Calculated properties

TiSi (Cmmm), +2.4% biaxial strain in the (100) plane by GGA-PBEsol → length of lattice vector a 3.527 Å, b 4.225 Å, unit-cell edge length c 3.876 Å, ρ 4.368 g/cm³, average nearest-neighbour interatomic distance 2.620 Å, minimum first-shell distance around Si 2.620 Å [lab value: unstrained TiSi (Pnma): density = 4.21 g/cm³ (X-ray)]
Ru (Fm-3m) by MACE-MPA-0 (machine-learned potential) → Hill-averaged shear modulus GH 214.7 GPa, VRH-averaged elastic modulus E 527.0 GPa, elastic tensor component C11 524.2 GPa, elastic tensor component C12 220.5 GPa, elastic tensor component C44 270.8 GPa, νH 0.227 [lab value: Ru (P63/mmc): shear modulus = 172 GPa, Young's modulus = 413.7 GPa (polycrystal, 293 K); Ru (hcp, P63/mmc): Poisson's ratio = 0.25]
GaAl2B3Sb6 (P3m1) by GGA-PBEsol → atomic volume 23 Å³ per atom
MnP-type FeAs by GGA-PBEsol (remark: doubtful: the average over energy may be far from the value at the Fermi level itself, and can even change the other way) → density of states N(E) averaged over approximately EF ± 0.4 eV 0.622 states/eV per atom
TiWAl2 (Pmmm) by MACE-MPA-0 (machine-learned potential) (remark: without LO-TO splitting) → ω_max(Γ) 360 1/cm
InGa2AlO6 (R3) by RPBE+D3 → calculated energy gap 2.5 eV
Mg4As2O9 (P-3c1), -1.2% biaxial strain in the (0001) plane by HSE06+D3(BJ) (remark: doubtful: it includes the strain energy of another functional's geometry) → strain energy -9.825 meV/atom
PdAl2Ge2 (P-3m1) by GGA-PBEsol → density of states N(E) averaged over approximately EF ± 0.2 eV 0.329 states/eV per atom
Sr2GeReO6 (P-3m1) by BLYP (remark: not the ground state; doubtful: it includes the strain energy of another functional's geometry) → enthalpy of formation -2.0 eV per atom
ordered TiTa0.5Nb0.5Ru2 (P4/mmm), +2% uniaxial strain along [110] by PET-OMAD-S (machine-learned potential) → atomic volume 15 Å³ per atom
InS, freestanding sheet by HSE06@PBE → calculated energy gap 2.8 eV
La2Ni2In (P4/mbm), +4.5% shear strain between [110] and [001] by r2SCAN meta-GGA → average nearest-neighbour interatomic distance 2.790 Å, minimum first-shell distance around Ni 2.535 Å, maximum first-shell bond length around nickel 3.069 Å